Formula  Symmetry  Case  Functional  Mean radial shift ⟨Δr⟩ of the defect's first neighbours (negative if inward) [Å]  Maximum change in position of a host atom [Å]
In3AlN3P  P3m1  neutral P vacancy, 32-atom cell  r2SCAN  -0.179  0.273
Ga8P3As2Sb3  P3m1  neutral Sb_P (site 3 of 3), 48-atom host supercell  r2SCAN  0.194  0.204
Fe6Ge2P  P-62m  neutral Va_Ge, 27-atom host supercell  PBEsol  -0.097  0.129
Hf3B2Bi  P63/mmc  neutral Bi vacancy, 36-atom cell  r2SCAN  0.008  0.030
In3Ga2Al2As7  I-4m2  neutral As vacancy (next to 2 Al and 2 In), 28-atom cell  PBEsol  -0.194  0.750
Cu9Al4  P-43m  neutral Va_Al (11-fold site), 52-atom host supercell  r2SCAN  -0.090  0.274
CuF3  Im-3  neutral Va_F, 32-atom host supercell  r2SCAN  0.031  0.145
Zr3Ta2Ti3Si8  Pm  neutral Va_Ti (site 2 of 3), 32-atom host supercell  r2SCAN  -0.057  0.123